Calculations on the reaction Si3H8* → SiH3SiH2* + SiH3* on Si-terminated CoSi2(111) precovered with 3.4 (EtCp) per nm² (1.49 nm² cell) with harmonic transition-state theory on optB88-vdW//rev-vdW-DF2 (remark: the same calculation in rev-vdW-DF2 missed its lab check on clean surfaces' barriers; the layer has a lower arrangement that the search missed; only an estimate, as no saddle converged) yield a log10 of the forward rate constant in s⁻¹ (200 °C) of -18.1, a log10 of the forward rate constant in s⁻¹ (300 °C) of -12.5, a log10 of the forward rate constant in s⁻¹ (400 °C) of -8.6 and a log10 of the reaction probability per collision from the gas (300 °C, if the layer doesn't block it) of -23.8.

Calculations on the surface reaction CH3CH2I_ads → CH3CHI_ads + H_ads on Ir(111) with 2.9 × 10¹⁴ cm⁻² of preadsorbed PF3 (1.03 nm² cell) with harmonic transition-state theory on rev-vdW-DF2 (remark: this method missed its lab check on clean surfaces' barriers; further bonds break past the saddle) yield a log10 of the forward rate constant in s⁻¹ (200 °C) of 2.7, a log10 of the forward rate constant in s⁻¹ (300 °C) of 4.3 and a log10 of the forward rate constant in s⁻¹ (400 °C) of 5.5.

With r2SCAN+rVV10, we obtain for a single Ir adatom on monolayer WS2 under 3% of biaxial tension a distance to the nearest S atom (at the easiest hop's saddle) of 2.08 Å, a height above the clean surface's outermost atom (at the easiest hop's saddle) of 1.75 Å, a Bader charge (at the easiest hop's saddle) of 0.03 e and a magnitude of its Hirshfeld spin moment (at the easiest hop's saddle) of 0.93 μB.

With transition-state theory on RPBE//r2SCAN+rVV10, we obtain for the reaction AsH3(g) + CH3* → AsH2* + CH4(g) (exchange with a surface group; the molecule's H atom bonds to the surface group's C atom, and the rest of the molecule stays on the surface) at a surface In atom on otherwise adsorbate-free InAs(110) surface (a neighbouring As bears H, 1.57 nm² cell) (remark: not checked against measurements) a log10 of the rate of crossing the barrier in s⁻¹ (from the gas at 1 Torr, per free site, 400 °C) of -5.8, a log10 of the rate of crossing the barrier in s⁻¹ (from the gas at 1 Torr, per free site, 550 °C) of -4.4 and a log10 of the rate of crossing the barrier in s⁻¹ (from the gas at 1 Torr, per free site, 700 °C) of -3.4.

With HISS, we obtain for an O atom in an interstitial position near the boundary between orthorhombic Hf0.5Zr0.5O2(100) and amorphous SiO2 (0.4 Å into the orthorhombic Hf0.5Zr0.5O2 from interface 2, bonded to 1 Hf + 1 Si + 1 Zr at charge +2, bonded to 1 Hf + 1 Si + 1 Zr at charge -2) (remark: one site in one model; the defect moves or rebonds away from this site; the same calculation in HSE06 missed its lab check) an effective correlation energy U (charge 0) of 2.02 eV and an effective correlation energy U (charge -1) of -2.06 eV.

With r2SCAN on HSE06 geometries, we obtain for the Be-H pair (Be(B)–H(i)) in BN (boron nitride) in F-43m (charge -1, spin 1/2, about C3v symmetry, nucleus: N with 3 B at 1.52 Å and 1 Be at 1.64 Å, 3.13 Å from the atom with the most spin) (remark: this charge is never the stable one; in a test radical the isotropic part was over 25% off the all-electron value) an isotropic ¹⁴N hyperfine coupling a of 8.74 MHz and an axial ¹⁴N hyperfine coupling b (A∥ = a + 2b) of 0.60 MHz.

With r²SCAN, we obtain for SiO2 (silicon(IV) oxide) in P41212 (α-cristobalite structure, in tension along [001], other stresses relaxed) (remark: past the peak, where the crystal may have given way; past the first instability in r2SCAN) a volume change (at 52.5% tensile strain) of 28.2 %.

With PBEsol ΔSCF on r2SCAN+rVV10 geometries, we obtain for a Cl atom (bonded to Ga of the surface; accepting 3 H bonds from O) of reacted HCl (split into Cl (on Ga) and H (on O)) on (010)-oriented β-Ga2O3 with a hydroxylated surface (terminal OH: 5.8 × 10¹⁴ cm⁻², bridging OH: 5.8 × 10¹⁴ cm⁻²) (coverage 0.73 per nm²) (remark: not checked against measurements; other products may be lower) a core-level Cl 2p3/2 binding-energy shift (relative to Cl bonded to H in gaseous HCl) of -4.01 eV.

Calculations on hexagonal InN (P63mc) with Ge substituting for 6.25% of the In atoms (2.0×10²¹ cm⁻³) (periodic array of neutral dopants, at the undoped r2SCAN lattice, no spin-orbit coupling) with r²SCAN (remark: the same calculation in HSE06 missed its lab check) yield a rise of the absorption edge (undoped host with as many electrons in jellium) of 2.300 eV, an optical effective mass (undoped host with as many electrons in jellium) of 0.577 m_e and a unscreened plasma energy (undoped host with as many electrons in jellium) of 2.19 eV.

Calculations on the aqueous cleavage of the Ge-Ge bond of GeH2(GeH3)-GeH3 (a cluster model of germanium) by HF (4 further explicit waters, etchant at 1 mol/L, direct path with no adduct) with r2SCAN-D4/SMD//B3LYP-D4 (remark: this method missed its lab check; a structure keeps a stray imaginary mode; ωB97M-V's barriers for Ge and SiGe are far above those from measured etch rates) yield a Gibbs energy barrier at 25 °C (largest rise from the reactants or any minimum reached first) of 147.5 kJ/mol and a log10 of the Eyring rate per bond in s⁻¹ (25 °C, 1 mol/L of etchant) of -13.0.

With r²SCAN, we obtain for Zn on Si's site next to interstitial C in diamond cubic Si in Fd-3m (net spin 0 μB at charge 0 and 1 μB at charge -1, in a metastable form at charge 0) (remark: the same atoms are lower as another defect; this method missed its lab check) a transition level above valence band (0/-1) of 0.37 eV and a transition level below conduction band (0/-1) of 0.41 eV.

Calculations on BaZrO3 perovskite (2 La_Ba + 1 Ba vacancy per 8 f.u.) (lowest arrangement found, stress-free, space group Pm, pseudocubic axes a ≤ b ≤ c) with PBEsol on r2SCAN+rVV10 geometries (remark: not checked against measurements) yield a mean Born effective charge of Zr along a of 6.01 e, a mean Born effective charge of Zr along b of 5.84 e, a mean Born effective charge of Zr along c of 6.01 e, a mean Born effective charge of O along a of -2.89 e, a mean Born effective charge of O along b of -2.87 e and a mean Born effective charge of O along c of -2.91 e.

With HSE06 on r2SCAN geometries, we obtain for an O atom (bonded to 2 Ga and 2 Zn; 3.03 Å from the defect) at an O vacancy holding two H (charge 0; as two H on metals; the missing O was bonded to 2 In and 2 Ga; nearest metals Ga at 2.2 Å, In at 2.3 Å, In at 2.4 Å, Ga at 2.5 Å and In at 3.4 Å) in amorphous In-Ga-Zn oxide (In:Ga:Zn = 2:3:1) (remark: such values missed their lab check; a learned potential made the glass) a quadrupole coupling C_Q of ¹⁷O of 3.67 MHz.

Calculations on an In atom (bonded to 5 O; to 6 O without the defect; 2.28 Å from the defect) at an O vacancy with one H 2.8 Å away (charge -1; as H on metal; the missing O was bonded to 3 In; the metals nearest to the vacant site are In at 1.6 Å, In at 1.8 Å, In at 2.3 Å, In at 3.2 Å and Ga at 3.6 Å) in amorphous In-Ga-Zn oxide (In:Ga:Zn = 3:1:1) with r²SCAN (remark: such values missed their lab check, which had only other elements; a learned potential made the glass; it may ionize in a larger cell; metals trap two of the electrons, and in HSE06 such forms are almost never as stable as charge +1) yield a quadrupole coupling C_Q of ¹¹⁵In of -366 MHz and a field-gradient asymmetry η of 0.78.

Calculations on a surface O atom (bonded to 5 Al; 2.2 Å below the adsorbate-free surface's top heavy atom; one of 2 alike) beside reacted SiCl2 (split into Si (on O) and 2 × Cl (on Al)) on Al2O3(0001) (α phase, clean surface) (coverage 0.73 per nm²) with r2SCAN ΔSCF on r2SCAN+rVV10 geometries (remark: its lab check passed, but had no case like this; other products may be lower) yield a core-level O 1s binding energy (from the vacuum level of the adsorbate-free surface, calibrated to one measured line) of 535.72 eV, a core-level O 1s binding-energy shift (relative to the substrate's own line) of 0.38 eV, an initial-state part of the O 1s shift (relative to the substrate's own line) of 0.42 eV and a final-state (screening) part of the O 1s shift (relative to the substrate's own line) of -0.04 eV.

Calculations on the band of the antisymmetric Zn-O stretch of O bonded to Al and two Zn (mixed with the skeletal bend at Al bonded to two Cl and two O; one mode per cell) at the reacting site before the step O-AlCl2* + H2O → O-AlCl(OH)* + HCl (earlier: AlCl3 monomer binds at O-H and loses Cl as HCl) on amorphous InGaZnO4 surface carrying 6.9 × 10¹⁴ OH/cm² (1.2 nm² cell) with rev-vdW-DF2 (remark: such values missed their lab check in r2SCAN+rVV10; one small patch, and a learned potential made the glass) yield a harmonic wavenumber of 460 cm-1.

Calculations on the Sr-Zr pair (Sr(La)–Zr(La)) in A-type lanthanum sesquioxide (in its lowest form at each charge) with DD-r2SCAN (remark: not checked against measurements) yield a lowest principal value of the elastic dipole (positive if it expands the crystal) (charge 0) of -9.4 eV, a middle principal value of the elastic dipole (positive if it expands the crystal) (charge 0) of -5.2 eV and a highest principal value of the elastic dipole (positive if it expands the crystal) (charge 0) of -3.0 eV.

With r2SCAN ΔSCF on r2SCAN+rVV10 geometries, we obtain for an F atom (bonded to 2 In of the surface) of reacted ClF3 (split into Cl (on As and In), F (on Ga), F (on In) and F (on Ga and In)) on In0.5Ga0.5As(110) (clean surface) (coverage 0.69 per nm²) (remark: its lab check passed, but had no case like this; the alloy is an ordered stand-in; other products may be lower) a core-level F 1s binding energy (from the vacuum level of the adsorbate-free surface, calibrated to one measured line) of 689.00 eV.

With r2SCAN-D4/SMD//B3LYP-D4, we obtain for the silicon nitride wet-etch step in which H2O cleaves the Si-N bond of the model cluster SiF3-NHSiH3 in aqueous solution (6 further explicit waters, in pure water, associative path) (remark: this method missed its lab check; no saddle was found, so a constrained structure stands in for it) a Gibbs energy of the third transition state relative to the separated reactants (Si-N breaks, 25 °C) of -15.2 kJ/mol.

Calculations on a free-standing (-111) slab of monoclinic (P21/c) Hf0.5Zr0.5O2 with 6 cation layers (Hf and Zr in alternate planes, 2×1 cell, bare, doped with 1 Si for Hf per 88 Å² cell, dopants in the middle layers) with one-shot HSE06 on r2SCAN+rVV10 orbitals and geometries (remark: not checked against measurements; the k-mesh can miss a band edge) yield an ionisation energy (face with the higher vacuum level) of 7.58 eV, an ionisation energy (face with the lower vacuum level) of 7.38 eV, an electron affinity (face with the higher vacuum level) of 2.61 eV, an electron affinity (face with the lower vacuum level) of 2.41 eV and a computed band gap (counting any surface states) of 4.97 eV.

Calculations on the reaction Ta((CH3)3CN)(N(CH3)2)3(NH3)* → Ta((CH3)3CN)(N(CH3)2)2(NH3)* + N(CH3)2* on N-terminated ε-TaN(10-11) with harmonic transition-state theory on r2SCAN+rVV10//rev-vdW-DF2 (remark: the same calculation in rev-vdW-DF2 missed its lab check on barriers; a pose with a barely broken bond is lower) yield a log10 of the forward rate constant in s⁻¹ (200 °C) of 12.5, a log10 of the forward rate constant in s⁻¹ (300 °C) of 12.5 and a log10 of the forward rate constant in s⁻¹ (400 °C) of 12.5.

With TASK, we obtain for near-interfacial V_O defect with one H atom added, a-ZrO2 on a-Al2O3 (1.8 Å into the amorphous ZrO2 from interface 1) (remark: one site in one model; shallow levels aren't counted; the passivant doesn't stay bonded at the defect; its depth differs with its charge) a stable charge with the Fermi level at the VBM of amorphous ZrO2 of 3 e and a stable charge with the Fermi level at the CBM of amorphous ZrO2 of 1 e.

With binary-encounter-Bethe (BEB) theory on G0W0 levels//ωB97X-D3(BJ), we obtain for gaseous ZnH(SiMe3) (name: hydrido(trimethylsilyl)zinc) (remark: not checked against measurements) an electron energy at the peak of the ionization cross section of 70 eV.

Calculations on the ligand-exchange reaction Si(CH3)3(N(CH3)2) + GeH4 → SiH(CH3)2(N(CH3)2) + GeH3CH3 in the gas phase with transition-state theory with Eckart tunneling on r2SCAN-D4//ωB97X-D3(BJ) (remark: not checked against measurements) yield a log10 of the rate constant in cm³ molecule⁻¹ s⁻¹ (100 °C, high-pressure limit) of -57.4, a log10 of the rate constant in cm³ molecule⁻¹ s⁻¹ (200 °C, high-pressure limit) of -48.3, a log10 of the rate constant in cm³ molecule⁻¹ s⁻¹ (300 °C, high-pressure limit) of -42.4 and a log10 of the rate constant in cm³ molecule⁻¹ s⁻¹ (400 °C, high-pressure limit) of -38.1.

With HSE06 on r2SCAN geometries, we obtain for an O atom (bonded to 1 In and 3 Zn; 2.79 Å from the defect) at interstitial H (charge +1; as a hydroxyl; nearest metals Zn at 2.3 Å, Zn at 2.5 Å, In at 2.6 Å, In at 2.9 Å and Zn at 2.9 Å) in non-crystalline In-Zn oxide of metal composition In:Zn = 1:3 (remark: such values missed their lab check; a learned potential made the glass; includes a lasting rearrangement of the glass) a quadrupole coupling C_Q of ¹⁷O of 2.31 MHz.

Calculations on one V atom on free-standing monolayer 1H-WSe2 with two neighbouring empty Se columns (at the transition state for passing through) with r2SCAN+rVV10 yield a distance from the sheet's mid-plane of 0.80 Å, a Bader charge of V of 0.67 e, a Hirshfeld moment of V of 0.41 μB, a net spin moment of 1 μB, a shortest V-W distance of 2.29 Å and a shortest V-Se distance of 2.63 Å.

With r²SCAN, we obtain for CoSi (cobalt monosilicide) in P213 (B20 structure, in tension along [100], other stresses relaxed) a transverse strain (along [010], at 1% tensile strain) of -0.3 %, a transverse strain (along [010], at 2.5% tensile strain) of -0.7 %, a transverse strain (along [010], at 5% tensile strain) of -1.3 %, a transverse strain (along [010], at 7.5% tensile strain) of -1.9 %, a transverse strain (along [010], at 10% tensile strain) of -2.5 % and a transverse strain (along [010], at 12.5% tensile strain) of -3.0 %.

Calculations on a heterostructure of monolayer PtS2 on polar monolayer CuGaP2Se6 (√3×√3 on 1×1 cells, rotated by 30°, the polar layer strained to fit, the polar layer's dipole towards PtS2, which lies on its side with the Cu) with r2SCAN+rVV10 (remark: not checked against measurements; the polarity is only the starting one, as the polar layer doesn't keep both) yield an interlayer binding energy of 19.31 meV/Å², an interlayer spacing between the facing atomic planes of 3.090 Å, an electrostatic potential step (vacuum above minus below) of -0.402 V and an electron transfer from the polar layer to PtS2 of 12.04 ×10¹² cm⁻².

With r2SCAN+rVV10//rev-vdW-DF2, we obtain for Mo(CH3C(O)CHC(CH2)O)(acac)(ads) → Mo(acac)(ads) + CH3C(O)CHC(CH2)O(ads) on Mo(111) (acac: acetylacetonate) (remark: this method puts whole depositions too far uphill) a reaction energy (each species adsorbed separately) of -0.31 eV.

Calculations on zinc blende ZnO with Li on 16.7% of the cation sites and Y on 16.7% of the cation sites (stress-free, one quasi-random Zn32Li8Y8O48 cell) with HSE06 on r2SCAN+rVV10 geometries (remark: not checked against measurements) yield an energy relative to the wurtzite phase of 47.3 meV per formula unit.

Calculations on the gas-phase dissociative ionization e⁻ + Bi(NMe2)3 → Bi(NMe2)2⁺ + NMe2 + 2 e⁻ with CCSD(T)//ωB97X-D3(BJ) (remark: not checked against measurements) yield a thermochemical threshold energy at 0 K of 8.06 eV.

Calculations on the gas-phase ion-pair formation e⁻ + InMe2(iPr-amd) → InMe(iPr-amd)⁺ + CH3⁻ + e⁻ (iPr-amd: N,N'-diisopropylacetamidinato) with r2SCAN-D4//ωB97X-D3(BJ) (remark: not checked against measurements) yield a thermochemical threshold energy at 0 K of 8.01 eV.